Computed values

Task: estimate the vdW-DF2 result for the Bi2Na3K3(11-20) surface [P3m1] (film thickness 14.1 Å) (remark: doubtful: it includes the strain energy of another functional's geometry).
Answer: surface energy 0.28 J m-2

Q: What does LDA give for a W substitutional on Mo (W_Mo) in MoTi2Si2 [P4/mbm] (1 of 6 replaced)?
A: The density of states within about 0.4 eV of the Fermi energy is 0.514 states/eV per atom.